Compound; Symmetry; Case; Theory; Remark; Result; expt.
ZrTiN2; R-3m; -; GGA-PBE; -; "density of states N(E) averaged over approximately E_F ± 0.2 eV 0.407 states/eV per atom; average band velocity magnitude at E_F 6.579 10⁵ m/s"; -
Pt3PdGeSi3; Pm, No. 6; biaxial ε_∥ = +3%, (010) plane; GGA-PBE; -; "density of states N(E) averaged over approximately E_F ± 0.2 eV 0.281 states/eV per atom; strain energy E_s 15.42 meV per atom; average in-plane stress (σ_xx + σ_yy)/2 (tensile > 0) 4.677 GPa"; -
GaB3N2Sb2; Pmm2, No. 25; -; rev-vdW-DF2; -; density of states N(E) averaged over approximately E_F ± 0.2 eV 0.184 states/eV per atom; -
TiHf2TaSi4; Pmmm; -; GGA-PBE; -; density of states N(E) averaged over approximately E_F ± 0.2 eV 0.521 states/eV per atom; -
bcc iron; Im-3m, No. 229; -; GGA-PBEsol; -; "density of states N(E) averaged over approximately E_F ± 0.2 eV 0.940 states/eV per atom; average band velocity magnitude at E_F 4.128 10⁵ m/s; spin polarization around the Fermi energy 46.28 %; shear modulus (VRH average) 104.2 GPa; Young's modulus (Voigt–Reuss–Hill average) 270.8 GPa; elastic modulus C11 321.2 GPa"; shear modulus 82 GPa (α bcc), Young's modulus 200 GPa (bcc, average), C11 233 GPa (bcc, single crystal, 298 K)
Au (gold); -; -; GGA-PBEsol; -; "density of states N(E) averaged over approximately E_F ± 0.2 eV 0.283 states/eV per atom; average band velocity magnitude at E_F 13.36 10⁵ m/s; shear modulus (VRH average) 24.13 GPa; Young's modulus (Voigt–Reuss–Hill average) 69.25 GPa; elastic modulus C11 195.1 GPa; elastic modulus C12 168.3 GPa"; shear modulus 28 GPa (hard), Young's modulus 78.5 GPa (fcc, hard-drawn metal), C11 186 GPa (fcc, single crystal, 298 K), C12 163.8 GPa (fcc, single crystal, 298 K, adiabatic)
Ti5Al2C3; R-3m; -; revTPSS; -; density of states N(E) averaged over approximately E_F ± 0.2 eV 0.310 states/eV per atom; -
MoN; P63/mmc; +1.6% biaxial strain in the (0001) plane; GGA-PBEsol; -; "density of states N(E) averaged over approximately E_F ± 0.2 eV 0.393 states/eV per atom; strain energy E_s 11.01 meV per atom; average in-plane stress (σ_xx + σ_yy)/2 (tensile > 0) 10.96 GPa"; -
WNbSe2Te2; P3m1; -; r²SCAN; -; density of states N(E) averaged over approximately E_F ± 0.2 eV 0.529 states/eV per atom; -
BaPd2As2; P4/mmm, No. 123; -; GGA-PBEsol; -; "density of states N(E) averaged over approximately E_F ± 0.2 eV 0.428 states/eV per atom; ħω_p (directional average) 4.087 eV; in-plane Drude plasma frequency 4.452 eV; ħω_p,c 3.235 eV; (ρλ)_avg over directions 21.13 10⁻¹⁶ Ω m²; ρλ figure of merit for basal-plane transport 17.63 10⁻¹⁶ Ω m²"; -
LaTiGa4; P6/mmm; on the lattice of SrTiGa4; r²SCAN; -; density of states N(E) averaged over approximately E_F ± 0.2 eV 0.510 states/eV per atom; -
CoInSn2; P-6m2, No. 187; -; r²SCAN; doubtful; density of states N(E) averaged over approximately E_F ± 0.2 eV 0.673 states/eV per atom; -